InAl2N3 (Cmc21), (110) surface, 14.7 Å film by SevenNet-l3i5 (machine-learned potential) => surface energy 1.67 J/m2